Computed values

rVV10+SOC run on CoCu4, (0001) film, about 10 Å thick ({111} on the underlying cubic axes), with Ru for the outermost Cu finished: work function = 5.67 eV
HSE06 run on InGa4P3As2 (I-4m2) finished: calculated widest gap near the Fermi level = 1.690 eV, calculated gap between filled and empty levels = 1.690 eV
r2SCAN run on Co2AgSn4 (R-3m), (10-11) surface, 10.7 Å film finished: mean distance to the nearest neighbour = 2.584 Å, distance between the film's outermost nuclei = 9.426 Å, shortest distance between two atoms = 2.507 Å
SevenNet-0 (machine-learned potential) run on BeZn3S2Se2 (R3m), (11-20) surface, 5.7 Å film finished: surface energy = 0.40 J/m2